Calculated properties

r²SCAN+rVV10 run on Bi2 Sb1 Te6 Y1 in R3̄m (remark: without spin-orbit coupling) finished: calculated band gap Eg = 0.3 eV
r²SCAN+U+rVV10 run on Ag1 Fe1 O4 Se1 in P1 finished: calculated band gap Eg = 1.7 eV